Task: estimate the optB88-vdW result for PtSeTe in P3m1, trigonal (P3m1 order with 100% unlike pairs) (remark: doubtful: it includes the strain energy of another functional's geometry).
Answer: E_rel (reference: P-3m1 ordering, 50% unlike pairs) -13.05 meV atom⁻¹

Task: estimate the PET-OMat-S (machine-learned potential) result for Mo2Fe in P-3m1, trigonal (P-3m1 order with 42% unlike pairs).
Answer: E_rel (reference: P-3m1 ordering, 50% unlike pairs) -24.92 meV atom⁻¹